{"formula": "Ba2Pt2In", "sg": "Immm", "xc": "DFT-r2SCAN", "lightness (L*)": 75, "CIELAB a*": -1, "CIE b*": 9, "chroma in the CIE L*a*b* colour space": 9}
{"formula": "ScMg4Cu5", "sg": "P4/mmm", "xc": "DFT-r2SCAN", "lightness (L*)": 87, "CIELAB a*": 0.00, "CIE b*": 2, "chroma in the CIE L*a*b* colour space": 2}
{"formula": "V8Pt", "sg": "I4/mmm", "xc": "DFT-r2SCAN", "lightness (L*)": 80, "CIELAB a*": 3, "CIE b*": 2, "chroma in the CIE L*a*b* colour space": 4}
{"formula": "Co2ZnIn", "sg": "Pmmm", "xc": "DFT-r2SCAN", "lightness (L*)": 72, "CIELAB a*": -3, "CIE b*": -1, "chroma in the CIE L*a*b* colour space": 3}